First-principles data

At the PBEsol level, rhombohedral Ga3Al2N4As (space group R3m, rhombohedral) shows a formation energy from the elements of -0.69 eV per atom.
At the r2SCAN+rVV10 level, orthorhombic La2AuNi2 (space group Immm, orthorhombic) shows a formation energy from the elements of -0.46 eV per atom.
At the LDA level, PtNbSe4 (space group P2/m) (remark: doubtful: it includes the strain energy of another functional's geometry) shows a formation energy from the elements of -0.45 eV per atom.
According to WC, Zr3Ti3Sn2Si (space group P-62m) has a formation energy from the elements of -0.67 eV per atom.
At the LDA level, In3AlN4 (space group P-43m) (remark: doubtful: it includes the strain energy of another functional's geometry) shows a formation energy from the elements of -0.55 eV per atom.
At the AM05 level, CoGeSi (space group P21/m) shows a formation energy from the elements of -0.32 eV per atom.
According to r²SCAN, monoclinic CuHg2TlTe4 (space group Cm, monoclinic) has a formation energy from the elements of -0.16 eV per atom.
At the LDA level, monoclinic Ag4PbSiS6 (space group Cm, monoclinic) shows a formation energy from the elements of -0.31 eV per atom.
At the HSE06 level, Hf6Ga2C (space group P4/mmm) shows a formation energy from the elements of -0.40 eV per atom.
According to HSE06, Sc2NiAl (space group Pmm2) has a formation energy from the elements of -0.48 eV per atom.
As measured, TlCl (Pm-3m) has a formation enthalpy of -204.9 kJ/mol (298 K). At the LDA level, orthorhombic thallous chloride (space group Cmcm, orthorhombic) (remark: doubtful: it includes the strain energy of another functional's geometry) shows a formation energy from the elements of -1.02 eV per atom.
At the PBEsol level, rhombohedral Cd2HgBe2S5 (space group R3m, rhombohedral) shows a formation energy from the elements of -0.60 eV per atom.
At the RPA@r2SCAN level, rhombohedral InSnSb2 (space group R-3m, rhombohedral) shows a formation energy from the elements of 0.00 eV per atom.
At the HSE06 level, Cu2InAlSe4 (space group I-4) shows a formation energy from the elements of -0.70 eV per atom.
At the MACE-MPA-0 (machine-learned potential) level, Au2InZn3 (space group P-4m2) shows a formation energy from the elements of -0.16 eV per atom.
According to r2SCAN+D4, CdZnS2 (space group Cm) (remark: doubtful: it includes the strain energy of another functional's geometry) has a formation energy from the elements of -0.94 eV per atom.
At the r2SCAN+SOC level, monoclinic GaAl3N3Sb (space group Cm, monoclinic) shows a formation energy from the elements of -0.58 eV per atom.
According to r²SCAN, MgCdZn5Te7 (space group R3m) has a formation energy from the elements of -0.62 eV per atom.
According to PBEsol, tetragonal YAu2Si2 (space group I4/mmm, tetragonal) has a formation energy from the elements of -0.65 eV per atom.
At the r²SCAN level, triclinic Li2ZnGeTe2Se2 (space group P1, triclinic) shows a formation energy from the elements of -0.76 eV per atom.
According to HSE06, hexagonal Mo4SnPN2 (space group P-6m2, hexagonal) has a formation energy from the elements of -0.14 eV per atom.
At the TM level, Hf2PtSe3Te3 (space group Cm) (remark: doubtful: it includes the strain energy of another functional's geometry) shows a formation energy from the elements of -0.84 eV per atom.
At the AM05 level, Cs3BrCl2 (space group Cmcm) (remark: doubtful: it includes the strain energy of another functional's geometry) shows a formation energy from the elements of -1.89 eV per atom.
At the PET-OMat-S (machine-learned potential) level, monoclinic Cd4S3Te (space group Cm, monoclinic) shows a formation energy from the elements of -0.57 eV per atom.
At the LDA level, orthorhombic Ba3La (space group Pmm2, orthorhombic) shows a formation energy from the elements of 0.15 eV per atom.
According to PET-OMAD-S (machine-learned potential), hexagonal RbCsSc2S4 (space group P-6m2, hexagonal) has a formation energy from the elements of -1.78 eV per atom.
At the HSE06 level, HfTi2IrAu2Al3 (space group Amm2) shows a formation energy from the elements of -0.73 eV per atom.
According to r2SCAN+rVV10, tetragonal Sc3Ru2Au (space group P4/mmm, tetragonal) has a formation energy from the elements of -0.76 eV per atom.
According to r2SCAN+D3(BJ), monoclinic MnV2S6 (space group C2/m, monoclinic) (remark: doubtful) has a formation energy from the elements of -1.03 eV per atom.
At the PBEsol level, rhombohedral Sn3PbS8 (space group R-3, rhombohedral) shows a formation energy from the elements of -0.25 eV per atom.
According to r²SCAN, monoclinic P4SeTe5 (space group C2/m, monoclinic) has a formation energy from the elements of 0.21 eV per atom.
At the PBEsol level, rhombohedral Mo2WB6 (space group R-3m, rhombohedral) shows a formation energy from the elements of -0.29 eV per atom.